Calculations on V_N + Cl near the Al2O3/Al0.25Ga0.75N(0001) interface (in the Al0.25Ga0.75N, 1.5 Å away from interface 1 with Al2O3, gallium face (0001)) with DFT-r2SCAN (remark: one site in one model; shallow levels aren't counted) yield a charge state with minimum formation energy at the Al0.25Ga0.75N VBM of 2 e and a q(EF = E_CBM), Al0.25Ga0.75N of 0.00 e.